r²SCAN gives Rb2PdGeO4 [P4_2/n, No. 86] a mass per unit volume of 4.07 g/cm³, a formation energy ΔEcp relative to the most competing phases of 77 meV/atom and an E_coh of 4.07 eV per atom.

r²SCANh predicts that Bi8Ga14HfRuO36 [P2, No. 3] has a total magnetic moment per atom of 0.00 μB/atom.

r²SCAN+rVV10 gives Be(HCO3)2 [C2/c, No. 15] a calculated band-gap energy of 6.83 eV.

r²SCAN predicts that Ba3As2S6 [R3c, No. 161] has an electron effective mass for density of states calculations of 6.07 mₑ, a valence-band DOS effective mass of 1.90 mₑ, a closest approach in energy of the next band to the lowest conduction band in the vicinity of the CBM of 0.03 eV, an electron effective mass in the lightest direction of 2.08 mₑ, an electron effective mass in the heaviest direction of 2.44 mₑ and an energy of the lowest opposite-spin conduction state above the conduction band minimum of 0.00 eV.

GGA-PBEsol predicts that BaZr6C3O6 [P-31m, No. 162] has a formation enthalpy of -2.35 eV per atom.

r²SCAN predicts that GdIn31O48 [R-3, No. 148] has a Debye sound velocity of 3.36 km/s, a maximum speed of sound in any direction of 6.00 km/s, a slowest speed of sound in any crystal direction of 2.96 km/s, a polycrystalline specific acoustic impedance ρv_L of 42.2 MRayl and a Cahill minimum thermal conductivity κ_min at room temperature of 1.03 W/(m·K).

r²SCAN+rVV10 predicts that the (010) surface of K2PdSb2 [Cmcm] has a surface formation energy of 0.28 J/m^2.

r²SCAN gives Ti2NbB4 [Imm2] a bulk modulus of 251 GPa.